crystal  case  functional  substitutional energy [eV]
A15 Cr₃Pt  Sn incorporated on the Pt sublattice (Sn_Pt), 1 out of 8  DFT (PBEsol)  0.93